Simulation summary

r²SCAN run on Ba2Pt2In in Immm finished: principal component of the electric field gradient at the platinum site = 26.0 ×10²¹ V/m², Pt-site field-gradient asymmetry parameter = 0.68
r²SCAN run on BaMg2Pt3 in P6/mmm, #191 finished: principal component of the electric field gradient at the platinum site = -25.1 ×10²¹ V/m², Pt-site field-gradient asymmetry parameter = 0.48
r2SCAN+rVV10 run on Sr6IrCu in C2/m, #12 finished: principal component of the electric field gradient at the iridium site = 1.31 ×10²¹ V/m², Ir-site field-gradient asymmetry parameter = 0.35, size of the Ir NMR quadrupolar coupling CQ = 25.9 MHz, highest-frequency Ir NQR line = 13.2 MHz
r²SCAN run on Sr2AuGa5 in Cmcm, #63 finished: principal component of the electric field gradient at the gold site = 38.3 ×10²¹ V/m², Au-site field-gradient asymmetry parameter = 0.22, size of the Au NMR quadrupolar coupling CQ = 507 MHz, highest-frequency Au NQR line = 255 MHz
r²SCAN run on La8IrAl2 in C2/m, #12 finished: principal component of the electric field gradient at the iridium site = 22.4 ×10²¹ V/m², Ir-site field-gradient asymmetry parameter = 0.12, size of the Ir NMR quadrupolar coupling CQ = 442 MHz, highest-frequency Ir NQR line = 222 MHz
r²SCAN run on Nb4AuInC2 in P-6m2, #187 finished: principal component of the electric field gradient at the carbon site = 0.01 ×10²¹ V/m²
r²SCAN run on Ti3Co2Pt in P4/mmm, #123 finished: principal component of the electric field gradient at the platinum site = -18.6 ×10²¹ V/m², Pt-site field-gradient asymmetry parameter = 0.00
r²SCAN run on Cu2AgAu in Cm, #8 finished: principal component of the electric field gradient at the gold site = 6.66 ×10²¹ V/m², Au-site field-gradient asymmetry parameter = 0.61, size of the Au NMR quadrupolar coupling CQ = 88.1 MHz, highest-frequency Au NQR line = 46.7 MHz
r²SCAN run on Zr3NiIr2GaAl2 in Amm2 finished: principal component of the electric field gradient at the iridium site = 43.0 ×10²¹ V/m², Ir-site field-gradient asymmetry parameter = 0.15
r²SCAN run on PrIr2B2 in Fddd, #70 finished: principal component of the electric field gradient at the iridium site = 21.6 ×10²¹ V/m², Ir-site field-gradient asymmetry parameter = 0.54, size of the Ir NMR quadrupolar coupling CQ = 426 MHz, highest-frequency Ir NQR line = 223 MHz
r²SCAN run on NiAu in P4/nmm, #129 finished: principal component of the electric field gradient at the gold site = 2.33 ×10²¹ V/m², Au-site field-gradient asymmetry parameter = 0.00
r2SCAN+rVV10 run on K2PbHgBr6 in R3, #146 finished: principal component of the electric field gradient at the mercury site = 2.32 ×10²¹ V/m², Hg-site field-gradient asymmetry parameter = 0.00, size of the Hg NMR quadrupolar coupling CQ = 21.7 MHz, highest-frequency Hg NQR line = 10.9 MHz
r²SCAN run on BaPt4Ge4 in I4/m, #87 finished: principal component of the electric field gradient at the platinum site = 20.2 ×10²¹ V/m², Pt-site field-gradient asymmetry parameter = 0.20
r²SCAN run on Sr2InIrO6 in P21/c finished: principal component of the electric field gradient at the iridium site = 25.1 ×10²¹ V/m², Ir-site field-gradient asymmetry parameter = 0.18, size of the Ir NMR quadrupolar coupling CQ = 495 MHz, highest-frequency Ir NQR line = 249 MHz
r2SCAN+rVV10 run on PtAu3Bi6 in P21/c, #14 finished: principal component of the electric field gradient at the platinum site = -7.42 ×10²¹ V/m², Pt-site field-gradient asymmetry parameter = 0.72
r²SCAN run on MgHf2Ir2 in P4/mbm, #127 finished: principal component of the electric field gradient at the hafnium site = 21.0 ×10²¹ V/m²
r²SCAN run on LaNi2PtB in Imma, #74 finished: principal component of the electric field gradient at the platinum site = -49.0 ×10²¹ V/m², Pt-site field-gradient asymmetry parameter = 0.07
r²SCAN run on CaYPt in Pnma, #62 finished: principal component of the electric field gradient at the platinum site = -11.1 ×10²¹ V/m², Pt-site field-gradient asymmetry parameter = 0.81
r²SCAN run on La2Pt3Zn6 in P-62m, #189 finished: principal component of the electric field gradient at the lanthanum site = 0.77 ×10²¹ V/m², size of the La NMR quadrupolar coupling CQ = 3.83 MHz, highest-frequency La NQR line = 0.821 MHz, principal component of the electric field gradient at the platinum site = -26.9 ×10²¹ V/m², Pt-site field-gradient asymmetry parameter = 0.55
r2SCAN+rVV10 run on Ba3Au2Zn2Sb4 in P-3m1 finished: principal component of the electric field gradient at the gold site = 44.9 ×10²¹ V/m², Au-site field-gradient asymmetry parameter = 0.00, size of the Au NMR quadrupolar coupling CQ = 594 MHz, highest-frequency Au NQR line = 297 MHz
r²SCAN run on LaAu3Ga7 in R-3c, #167 finished: principal component of the electric field gradient at the gold site = -8.84 ×10²¹ V/m², Au-site field-gradient asymmetry parameter = 0.24
r²SCAN run on MgZrIr4Zn2 in P4/mmm finished: principal component of the electric field gradient at the iridium site = -2.45 ×10²¹ V/m², Ir-site field-gradient asymmetry parameter = 0.00, size of the Ir NMR quadrupolar coupling CQ = 48.4 MHz, highest-frequency Ir NQR line = 24.2 MHz
r²SCAN run on CaAu2S2 in I41/amd, #141 finished: principal component of the electric field gradient at the gold site = -46.1 ×10²¹ V/m², Au-site field-gradient asymmetry parameter = 0.36
r²SCAN run on Pt2AuAl4 in C2/m, #12 finished: principal component of the electric field gradient at the platinum site = 29.8 ×10²¹ V/m², Pt-site field-gradient asymmetry parameter = 0.92, principal component of the electric field gradient at the gold site = -38.5 ×10²¹ V/m², Au-site field-gradient asymmetry parameter = 0.55, size of the Au NMR quadrupolar coupling CQ = 509 MHz, highest-frequency Au NQR line = 267 MHz
r²SCAN run on SrNiIrAs2 in I-4m2, #119 finished: principal component of the electric field gradient at the arsenic site = 0.94 ×10²¹ V/m²
r2SCAN+rVV10 run on Y8AuGe3Te4 in R-3m, #166 finished: principal component of the electric field gradient at the gold site = -11.4 ×10²¹ V/m², Au-site field-gradient asymmetry parameter = 0.00, size of the Au NMR quadrupolar coupling CQ = 151 MHz, highest-frequency Au NQR line = 75.4 MHz
r²SCAN run on CoNiRhIr in R3m finished: principal component of the electric field gradient at the iridium site = 8.05 ×10²¹ V/m², Ir-site field-gradient asymmetry parameter = 0.00, size of the Ir NMR quadrupolar coupling CQ = 159 MHz, highest-frequency Ir NQR line = 79.4 MHz
r²SCAN run on MgPt2Au in I4/mmm, #139 finished: principal component of the electric field gradient at the platinum site = 10.7 ×10²¹ V/m², Pt-site field-gradient asymmetry parameter = 0.00
r2SCAN+rVV10 run on CsAuPaTe3 in Cmcm, #63 finished: principal component of the electric field gradient at the gold site = -4.53 ×10²¹ V/m², Au-site field-gradient asymmetry parameter = 0.18
r²SCAN run on Ca2IrCu3 in R-3m finished: principal component of the electric field gradient at the iridium site = -30.7 ×10²¹ V/m², Ir-site field-gradient asymmetry parameter = 0.00
r²SCAN run on LaScIr2Ga2 in P-3m1, #164 finished: principal component of the electric field gradient at the iridium site = 29.8 ×10²¹ V/m², Ir-site field-gradient asymmetry parameter = 0.00, size of the Ir NMR quadrupolar coupling CQ = 588 MHz, highest-frequency Ir NQR line = 294 MHz
r²SCAN run on Pd3Pt2Cu6 in R-3m, #166 finished: principal component of the electric field gradient at the platinum site = 4.06 ×10²¹ V/m², Pt-site field-gradient asymmetry parameter = 0.00